Formula & Case & Theory & Remark & Result \\
\hline
clean RuAl(110) & ordered monolayer of the carboxylic acid C11H5F17O2 (R-COOH → RCOO* + ½ H2, R = 1H,1H,2H,2H-perfluorodecyl), 2.28 × 10¹⁴ molecules/cm², 2 per cell & rev-vdW-DF2 & not checked against measurements; r2SCAN+rVV10's magnetism here may be an artefact & reaction energy per molecule relative to the uncoated surface and gas-phase molecules (negative = favorable) -1.92 eV; area-normalised energy of reaction between the uncoated substrate and the vapour (negative when exothermic) -4.4 eV/nm²; work function of the unfunctionalized surface 4.95 eV \\
bare Ag(111) & ordered monolayer of the phosphonic acid C11H26NO3P (R-PO(OH)2 → RPO3H* + ½ H2, R = 11-aminoundecyl), 4.63 molecules per nm², 1 per cell & optB88-vdW on rev-vdW-DF2 geometries & not checked against measurements & reaction energy per molecule relative to the uncoated surface and gas-phase molecules (negative = favorable) -2.55 eV \\
bare Ga$_{2}$O$_{3}$(010) in its β phase & ordered monolayer of the amine C12H27N (R-NH2 → RNH2*, R = dodecyl), 2.91 × 10¹⁴ molecules/cm², 2 per cell & optB88-vdW on rev-vdW-DF2 geometries & not checked against measurements; the uncoated surface has a lower, rebuilt form; includes a rearrangement of the surface & reaction energy per molecule relative to the uncoated surface and gas-phase molecules (negative = favorable) -3.05 eV \\
clean iridium (111) surface & ordered monolayer of the carboxylic acid C5H10O2 (R-COOH → RCOO* + ½ H2, R = butyl), 4.49 × 10¹⁴ molecules/cm², 2 per cell & r²SCAN+rVV10 on rev-vdW-DF2 geometries & not checked against measurements; a thicker slab probably binds a little more strongly & reaction energy per molecule relative to the uncoated surface and gas-phase molecules (negative = favorable) -1.22 eV \\
bare Co(0001) & ordered monolayer of the alkyne C20H38 (R-C≡CH → RCC* + ½ H2, R = octadecyl), 3.81 molecules per nm², 1 per cell & optB88-vdW on rev-vdW-DF2 geometries & not checked against measurements & reaction energy per molecule relative to the uncoated surface and gas-phase molecules (negative = favorable) -3.90 eV \\
clean GaN(10$\bar{1}$0) & ordered monolayer of the phosphonic acid C11H25O4P (R-PO(OH)2 → RPO3H* + H*, R = 11-hydroxyundecyl, H* on a surface anion), 4.06 × 10¹⁴ molecules/cm², 2 per cell & optB88-vdW on rev-vdW-DF2 geometries & not checked against measurements; protons moved, so the layer isn't quite the equation's product & reaction energy per molecule relative to the uncoated surface and gas-phase molecules (negative = favorable) -5.76 eV \\
clean nickel (111) surface & ordered monolayer of the amine C8H19N (R-NH2 → RNH2*, R = octyl), 3.85 × 10¹⁴ molecules/cm², 1 per cell & BEEF-vdW on rev-vdW-DF2 geometries & not checked against measurements & reaction energy per molecule relative to the uncoated surface and gas-phase molecules (negative = favorable) -0.79 eV; work function of the unfunctionalized surface 5.28 eV \\
bare RuO2(110) & ordered monolayer of the phosphonic acid C6H7O3P (R-PO(OH)2 → RPO3H* + H*, R = phenyl, H* on a surface anion), 2.55 molecules per nm², 1 per cell & optB88-vdW on rev-vdW-DF2 geometries & not checked against measurements; r2SCAN+rVV10's magnetism here may be an artefact; without spin, though the layer may be magnetic & reaction energy per molecule relative to the uncoated surface and gas-phase molecules (negative = favorable) -4.02 eV \\